compound  space group  case  method  remark  CBM depth below vacuum [eV]  measured
GaTaO4 (gallium tantalate)  Pmc21, #26  (010) slab, 5.0 Å thick film  PBE  -  4.5  -
InP (indium phosphide)  -  (110) thin film, thickness of about 8 Å, with substitution of the outermost P by N  PBEsol  -  4.7  -
Mg4ZnO5  Immm, #71  (001) slab, 14.9 Å thick film  RPBE  -  2.1  -
Li3As (lithium arsenide)  Fm-3m, #225  (110) slab, 6.5 Å thick film  HSE03  -  3.3  -
Zn2PBr  P3m1  sheet, 1 layer  PBEsol+D3(BJ)  doubtful  3.9  -
MgO (magnesium oxide)  -  (001) slab, 10.5 Å thick film  HSE06@PBE  -  1.3  MgO (Fm-3m): electron affinity = 1 eV
Hg4ZnTe5  R3m, #160  (11-20) slab, 4.5 Å thick film  HSE06  -  3.5  -
thortveitite (scandium disilicate)  C2/m, #12  (110) slab, 15.4 Å thick film  LDA  -  3.6  -